{"compound": "rhodium silicide (RhSi)", "space_group": "No. 62", "system": "chromium interstitial defect (Cr_i)", "method": "optB86b-vdW on r²SCAN geometries", "remark": "not checked against measurements", "E_sol(Cr) vs. bulk Cr [eV]": 3.13}
{"compound": "H–I bond scission of HI* to H* + I* over the Si/Ti termination of Ti5Si3(0001)", "method": "rev-vdW-DF2", "remark": "this method missed its lab check; the program warned about an electronic state; the saddle is mainly another motion than the bond's breaking", "Ea from the adsorbed reactant [eV]": 0.05, "transition-state energy referenced to the vapor-phase reactant [eV]": -0.82}
{"compound": "rock salt ZnO with Se on 4.17% of the anion sites", "system": "Zn48O46Se2 periodic cell, no epitaxial constraint, relaxed lattice", "method": "r²SCAN", "remark": "not checked against measurements", "a-axis lattice parameter [Å]": 4.324}
{"compound": "GaN(0001) with 75 % F coverage relative to top-layer Ga", "system": "top Ga atom (originally bonded to 3 N and 3 F) carrying 1 OCH3 (the surface has 1 F fewer), 1.40 nm² surface cell", "method": "r²SCAN+rVV10", "remark": "the polar slab has an unscreened field", "QTAIM charge of the Ga atom [e]": 1.89, "total net charge on the ligands (Bader) [e]": -0.60, "distance the Ga atom is displaced outwards [Å]": 0.00, "minimum Ga-surface bond length [Å]": 1.98, "number of surface atoms still bonded to the Ga atom": 5}
{"compound": "Si", "space_group": "No. 227", "system": "brittle cleavage on a (111) plane containing an interstitial iron layer, 1.95 Fe atoms/nm² (1 per 4 primitive surface cells), charge-neutral supercell, cleaved between atomic layers 2.36 Å apart, Fe on the relaxed cleavage surface", "method": "r²SCAN", "remark": "may depend on the slab's thickness; may be a surface state", "vacuum-referenced binding energy of the highest occupied state of the Fe-bearing face [eV]": 4.63}
{"compound": "α-cristobalite SiO2(101) surface with 4.9 single silanol groups per nm²", "system": "Hf atom (in C4H11HfO2; bonded to H and 2 O, and to 2 O of the surface) of the adsorbed product of the step O-Hf(OEt)3* → O-HfH(OEt)2* + MeCH=O (earlier: Hf(OEt)4 monomer binds at O-H and loses OEt as EtOH), 0.61 nm⁻² coverage", "method": "HSE06 ΔSCF on r²SCAN+rVV10 geometries", "remark": "not checked against measurements; the product may have lower forms; less sure for a transition metal in a compound", "core-level Hf 4f7/2 binding-energy shift (relative to Hf bonded to 4 O in gaseous Hf(OEt)4) [eV]": 0.47}
{"compound": "monoclinic (P21/c) Hf0.5Zr0.5O2 with Y on 3.12% of the cation sites and P on 3.12% of the cation sites", "system": "stress-free, one quasi-random Hf15Zr15YPO64 cell", "method": "r²SCAN+rVV10", "average QTAIM atomic charge of Y [e]": 2.24, "average QTAIM atomic charge of Hf [e]": 2.72, "average QTAIM atomic charge of Zr [e]": 2.68, "average QTAIM atomic charge of P [e]": 3.85, "average QTAIM atomic charge of O [e]": -1.36}
{"compound": "intermediate of the gas-phase reaction Hf(CH3)2Cp2 + HOSiH2OSiH2OH → Hf(OSiH2OSiH2OH)(CH3)2Cp + CpH", "system": "singlet, whose only reacting bonds are the old H-O and the new H-C; path: direct proton transfer from the second OH; second reactant: a molecular model of a pair of neighbouring silanols; surface modeled: silica", "method": "ωB97X-D3(BJ)", "length of the Hf–C bond that is cleaved in the reaction [Å]": 4.57, "Mayer bond order of the Hf–C bond broken in the reaction": 0.00, "H-O distance (shorter bond that the reaction breaks) [Å]": 0.97, "H-O Mayer bond order (shorter bond that the reaction breaks)": 0.86, "H-O distance (longer bond that the reaction breaks) [Å]": 2.54, "H-O Mayer bond order (longer bond that the reaction breaks)": 0.00}